compound & system & method & remark & segregation energy from the same defect in bulk MoSi2 (negative if bound) [eV] \\
\hline
diffusion of the interstitial B along the (114)[1-10] symmetric tilt grain boundary in C11b MoSi2 & - & r²SCAN & not checked against measurements & -1.36 \\
diffusion of the interstitial B along the coincidence interface of tetragonal MoSi2(110) with N-terminated TiN(111) & matched at 4:9 surface cells, rotated by 0.1°, TiN strained by 0.9% and 0.6% & PBEsol & the same calculation in r2SCAN missed its lab check; an idealized interface; some host atoms leave their sites in the lowest form & -2.63 \\